Calculations on Si2H6* dissociation to 2 SiH3* on Mo(110) pre-covered with 7.1 F atoms/nm² (surface cell area 1.12 nm²) with RPBE//rev-vdW-DF2 (remark: the layer rearranges into a higher form than its reference, and a lower one may exist; an adsorbate has partly split; an adsorbed state may be short-lived; it may split as it lands; further bonds break past the saddle) yield an activation energy from the adsorbed reactant of 0.26 eV.